{"formula": "H2O adsorbed on fluorinated MgO(111), with 13.1 bridging F per nm²", "case": "coverage 1.09 per nm², intact", "xc": "HSE06-D3//r²SCAN+rVV10", "remark": "not checked against measurements", "adsorption energy (negative if bound) [eV]": -0.14}
{"formula": "a 3-layer stack of H-MoTe2 in AbA BcB CaC stacking", "case": "sites lettered from the bottom, anions in capitals, doped by two symmetric gates, carriers at 300 K, atoms held fixed", "xc": "rev-vdW-DF2", "remark": "not checked against measurements", "fraction of carriers in layer 1 from the bottom at an electron density of 1×10¹³ cm⁻²": 0.40, "fraction of carriers in layer 2 from the bottom at an electron density of 1×10¹³ cm⁻²": 0.43, "fraction of carriers in layer 3 from the bottom at an electron density of 1×10¹³ cm⁻²": 0.17, "fraction of carriers in layer 1 from the bottom at an electron density of 3×10¹³ cm⁻²": 0.39, "fraction of carriers in layer 2 from the bottom at an electron density of 3×10¹³ cm⁻²": 0.40, "fraction of carriers in layer 3 from the bottom at an electron density of 3×10¹³ cm⁻²": 0.21}
{"formula": "cadmium-doped Hf0.5Zr0.5O2, monoclinic P21/c polymorph, 3.12% cation-site substitution, 1.56% of O sites vacant as compensation", "case": "zero stress, one Zr16Hf15CdO63 special quasirandom structure (SQS)", "xc": "DFT (LDA)", "remark": "not checked against measurements", "energy relative to the polar orthorhombic Pca2_1 phase [meV per formula unit]": -40.9}
{"formula": "InGaZnO4 quenched into the amorphous state at 3 K ps⁻¹", "case": "Zn atom (neighbours O at 1.93, 2.01 and 2.11 Å; H at 1.78 Å; nearest metal Ga at 2.79 Å; 1.66 Å from the defect) at an O vacancy holding one H (charge -1; as H on metal; the missing O was bonded to 2 In, 1 Ga and 1 Zn; nearest metals Zn at 1.7 Å, Ga at 1.7 Å, In at 2.0 Å, In at 2.3 Å and Zn at 3.2 Å)", "xc": "DFT-r2SCAN", "remark": "such values missed their lab check; a learned potential made the glass; it may ionize in a larger cell; metals trap two of the electrons, and in HSE06 such forms are almost never as stable as charge +1", "⁶⁷Zn quadrupolar coupling constant C_Q [MHz]": 16.2, "EFG asymmetry parameter η": 0.68}
{"formula": "gas-phase reaction Si(CH3)3(OCH(CH2N(CH3)2)(CH3)) → CH3CHCHN(CH3)CH3 + Si(CH3)3(OH)", "xc": "RPBE//PBE0-D3(BJ)", "remark": "the same calculation in ωB97M-V missed its lab check on main-group barriers", "ΔH‡(298 K), single step [kJ/mol]": 206.5}
{"formula": "α-quartz O2Si", "case": "interstitial gold atom (Au(i)), charge +2, spin 1/2, about C2 symmetry, nucleus: Si with 4 O at 1.57 to 1.70 Å, 2.88 Å from the atom with the most spin, mean of 2 alike", "xc": "r²SCAN on HSE06 geometries", "net spin within the atom's Voronoi cell [electrons]": -0.002}
{"formula": "beta-Si3N4", "sg": "P63/m", "case": "Ge on N's site, in its lowest form at each charge", "xc": "DFT-HSE06", "remark": "not checked against measurements", "lowest principal value of the defect elastic dipole, q = +1, Fermi energy at the valence-band maximum (expansion positive) [eV]": 4.6, "middle of the three eigenvalues of the elastic dipole P, charge state q = +1, Fermi level pinned at the VBM, P > 0 for expansion [eV]": 36.1, "P_max(q = +1, E_F = E_VBM), largest eigenvalue of the elastic dipole tensor (positive = expansion) [eV]": 36.1}
{"formula": "reaction (Cp)* → cyclo[CCHCHCHCH]* + H* on Ni/Si-terminated NiSi(111) precovered with 13.0 Si per nm²", "case": "surface cell area 1.16 nm²", "xc": "RPBE//rev-vdW-DF2", "remark": "not checked against measurements", "reaction energy with each species adsorbed separately [eV]": -0.19}